When tetragonal Sr₄Li₃AgTe₄F₄ (I4̄2m) (-3% [110] uniaxial strain) is calculated with PBEsol (remark: doubtful), the hole eff. mass (directional harmonic avg.) is 0.496 m_e.

When rhombohedral Ti₃VCrN₅ (R3m) (biaxial ε∥ = +2%, (0001) plane) is calculated with r2SCAN (remark: doubtful), the cell volume per atom is 10 Å³/atom.

We ran r2SCAN on trigonal Sc₄TiMnNi₆ (P3̄m1) and found that its ΔEf is -0.4 eV/atom.

We ran r2SCAN on tetragonal SrCoSn₂Ge (I4mm) and found that its bulk modulus B is 71 GPa.